Calculated properties

compound, symmetry, case, functional, result
cubic boron monoarsenide, -, Mo replacing B (Mo_B), HSE06, "distance from the Mo atom to its nearest neighbour, As (charge 0) 2.31 Å; displacement of the Mo atom from the lattice site (charge 0) 0.13 Å; distance from the Mo atom to its nearest neighbour, As (charge -1) 2.28 Å; displacement of the Mo atom from the lattice site (charge -1) 0.02 Å"
CuAu-ordered GaAlAs2, P-4m2, "Mo on Al's site, an ordered alloy", r2SCAN, "distance from the Mo atom to its nearest neighbour, As (charge +1) 2.48 Å; displacement of the Mo atom from the lattice site (charge +1) 0.03 Å; distance from the Mo atom to its nearest neighbour, As (charge -1) 2.44 Å; displacement of the Mo atom from the lattice site (charge -1) 0.01 Å"